Calculated properties

Q: What does PBEsol give for Zn2SiGeP4 in I-4, no. 82?
A: The volume per atom is 19 Å3/atom.

Task: estimate the PBEsol result for Cs2TaBr4I2 in I4/mmm, no. 139 (remark: doubtful: two programs disagree under PBEsol).
Answer: volume per atom 36 Å3/atom

Q: What does SevenNet-0+D3(BJ) (machine-learned potential) give for Ca2HFCl2 in P-4m2?
A: The volume per atom is 17 Å3/atom.

Q: What does PBEsol give for NiAl2B2 in P4/mbm, no. 127?
A: The volume per atom is 10 Å3/atom.